crystal & symmetry & system & functional & remark & result & experiment \\
\hline
C₂HfN₃Ti₄ & I4mm, #107 & niobium incorporated on the hafnium sublattice (NbHf), 1-in-5 replacement & r2SCAN+SOC & - & electronic DOS in a window of about ±0.4 eV centered on the Fermi energy 0.327 states/eV per atom & - \\
CoFe₈ & I4/mmm, #139 & neutral iron vacancy (VFe) (next to 8 Fe), supercell of 27 atoms & GAM & - & electronic DOS in a window of about ±0.4 eV centered on the Fermi energy 0.758 states/eV per atom; near-EF spin polarization -65.65 %; total spin moment ms of the cell 67.55 μB; maximum local spin moment 2.865 μB & - \\
Cd₂Pb₆SeTe₇ & Pm, #6 & neutral cadmium vacancy (VCd) (next to 6 Te), 32 atoms per supercell, pure elements as reference & HSE06 & doubtful: it includes the strain energy of another functional's geometry & defect formation enthalpy ΔHf 2.10 eV & - \\
ZnTe & P6422 & (11-20) surface, 11.4 Å film & mBEEF & - & electron affinity (EA) 4.40 eV & ZnTe (cubic, F-43m): electron affinity 3.53 eV (298 K) \\
BHf₂Ru₆ & Fm3̄m, #225 & chlorine incorporated on the boron sublattice (ClB), 1-in-4 replacement & PBEsol & doubtful & substitution energy 2.10 eV & - \\
AgGeSc & P6̄2m, #189 & (101̄0) surface, 13.8 Å slab & PBEsol & - & specific surface energy 1.49 J/m^2 & - \\
CsF₆Pt & - & slab model of the (112̄0) surface, thickness t ≈ 8 Å (ordered-cell indices), Br substitution at the outermost F sites & LDA & - & WF 6.15 eV & - \\
MoN₃Ta₂ & P6̄m2, #187 & (112̄0) surface, 7.3 Å slab & HISS & - & WF 4.78 eV & - \\